Computed values

Task: estimate the DFT-PBEsol result for Mg4NiRhRu2Sb4 (I222).
Answer: V/N 18.9 Å³ per atom

Task: estimate the MACE-MPA-0 (machine-learned potential) result for O$_{3}$SeZn$_{4}$ (I$\bar{4}$2m) (on the lattice of Zn4O3S).
Answer: bulk modulus K 128 GPa

Q: What does DFT (LDA) give for ordered Mg$_{0.5}$Cd$_{0.5}$ (P4/mmm)?
A: The average DOS within approximately ±0.2 eV of the Fermi level is 0.321 states/eV per atom, the ⟨v$_{F}$⟩ is 12.57 10⁵ m/s, the relative energy vs. the Pmma polymorph is 13.68 meV per atom, the G$_{VRH}$ is 15.11 GPa, the VRH Young's modulus is 41.75 GPa and the Poisson's ratio ν$_{H}$ in the Hill approximation is 0.382.

Q: What does HSE06+D3 give for CHN5O3 (Cc)?
A: The calculated smallest valence-to-conduction band gap at the same k-point is 4.881 eV.